Simulation summary

We ran DFT (PBEsol) on AlInZn3Se5S in R3, no. 146 and found that its harmonic mean of the directional hole effective masses is 0.405 m_0, its arithmetic mean of the Voigt and Reuss shear moduli is 23.93 GPa, its Young's modulus (Voigt–Reuss–Hill average) is 61.21 GPa, its elastic constant C11 is 75.80 GPa, its elastic constant C12 is 32.64 GPa and its elastic constant C13 is 24.16 GPa.
We ran r2SCAN meta-GGA on VRuCoSi3 in R3m (+1% biaxial strain in the (0001) plane) and found that its lattice parameter a is 3.864 Å, its length of lattice vector c is 19.66 Å, its crystallographic density D_x is 5.783 g/cc, its ⟨d_NN⟩ is 2.334 Å, its shortest Si nearest-neighbour distance is 2.249 Å and its first-shell Si bond distance (max.) is 2.762 Å.
When Al2BP3 in P3m1, no. 156 (under uniaxial strain of +3% in the [0001] direction, other dimensions fixed) is calculated with PET-OMat-S (machine-learned potential), the E_strain is 10.57 meV atom⁻¹ and the σ (uniaxial, tension positive) is 6.255 GPa.
We ran r2SCAN+D3(BJ)-ATM on MgK2GeO4 in I-4, no. 82 and found that its mean electronic dielectric constant ε_∞ is 2.671, its direction-averaged n(0) is 1.634 and its optical birefringence (extraordinary minus ordinary) is -0.012.